Simulation summary

With HSE06 on r2SCAN geometries, we obtain for an O atom (bonded to 1 In and 2 Ga; 3.45 Å from the defect) at an O vacancy (charge +2; the missing O was bonded to 2 In and 1 Ga; nearest metals In at 2.3 Å, In at 2.5 Å, Ga at 3.0 Å, In at 3.2 Å and Ga at 3.4 Å) in amorphous InGaZnO₄ (remark: such values missed their lab check; a learned potential made the glass) a ¹⁷O quadrupole coupling C_Q (eQV_zz/h) of 4.29 MHz.